First-principles data

At the HSE06 level, Ba₃LaZn₄ (#123) (remark: doubtful: it includes the strain energy of another functional's geometry) shows a heat of formation of -0.2 eV atom⁻¹.
According to TPSS, Ga2SiO (I-42d) (remark: doubtful: it includes the strain energy of another functional's geometry) has a heat of formation of -0.5 eV atom⁻¹.